Calculated properties

According to ωB97M-V//ωB97X-D3(BJ), gaseous C2HF5 (name: pentafluoroethane) has a change in the cation's energy on relaxing from the neutral's geometry of -1.39 eV. According to ωB97M-V//ωB97X-D3(BJ), gaseous In(SH)3 (name: tris(sulfanyl)indium) has a change in the cation's energy on relaxing from the neutral's geometry of -0.63 eV and a change in the anion's energy on relaxing from the neutral's geometry of -1.24 eV. According to ωB97M-V//ωB97X-D3(BJ), gaseous NbF2 (name: niobium difluoride) has a change in the cation's energy on relaxing from the neutral's geometry of -0.15 eV and a change in the anion's energy on relaxing from the neutral's geometry of -0.05 eV. According to ωB97M-V//ωB97X-D3(BJ), gaseous ClF3 (name: chlorine trifluoride) has a change in the cation's energy on relaxing from the neutral's geometry of -0.43 eV and a change in the anion's energy on relaxing from the neutral's geometry of -2.32 eV.